At the r2SCAN+U level, rhombohedral PbFe₃(PO₄)(SO₄)(OH)₆ (space group R3m, rhombohedral) shows a formation energy of -1.62 eV/atom.

According to r2SCAN, tetragonal PrPdHg₅ (space group P4/mmm, tetragonal) has a formation energy of -0.37 eV/atom.

According to HSE06, rhombohedral La₃RhO₆ (space group R3̄, rhombohedral) has a formation energy of -2.86 eV/atom.

At the r2SCAN level, monoclinic Sc₃Te₂Se (space group C2/m, monoclinic) shows a formation energy of -1.46 eV/atom.

At the r2SCAN level, tetragonal Na₂ZnSnS₄ shows a formation energy of -0.99 eV/atom.

At the r2SCAN level, tetragonal BaPt₂SnBi (space group P4/nmm, tetragonal) shows a formation energy of -0.76 eV/atom.

At the r2SCAN+D4 level, orthorhombic Dy₃NSe₃ (space group Pnma, orthorhombic) shows a formation energy of -2.17 eV/atom.

At the r2SCANh level, tetragonal Ag₁₆InB₁₅Se₃₂ (space group I4̄, tetragonal) shows a formation energy of -0.17 eV/atom.

At the r2SCAN+D4 level, monoclinic LaCCl (space group C2/m, monoclinic) shows a formation energy of -1.54 eV/atom.

According to r2SCAN, tetragonal Hf₂NbPb (space group P4₂/mmc, tetragonal) has a formation energy of 0.01 eV/atom.

At the HSE06+D3 level, tetragonal Ag₃InGa₂Se₆ (space group I4̄, tetragonal) shows a formation energy of -0.51 eV/atom.

At the r2SCAN level, monoclinic NaTmW₂O₈ (space group P2/c, monoclinic) shows a formation energy of -2.75 eV/atom.

According to r2SCAN, LiLa2RuO6 (space group P21/c) has a formation energy of -2.71 eV/atom.

At the HSE06 level, Ca23PbGe4O32 (space group Cmmm) shows a formation energy of -2.68 eV/atom.

According to r2SCAN+rVV10, Gd2Sb (space group I4/mmm) has a formation energy of -1.02 eV/atom.

At the r2SCAN level, FeB-type TiSi (space group Pnma) shows a formation energy of -0.80 eV/atom. Experimentally, it has a formation enthalpy of -159 kJ/mol.